{"compound": "H6 Rb2 Si1", "space_group": "Fm-3m, no. 225", "system": "-3% (111) biaxial strain", "method": "PBEsol", "directional harmonic mean hole mass ⟨1/mh*⟩⁻¹ [mₑ]": 1.165, "E_strain [meV/atom]": 4.757, "average of the two in-plane principal stresses (tension taken as positive) [GPa]": -1.365}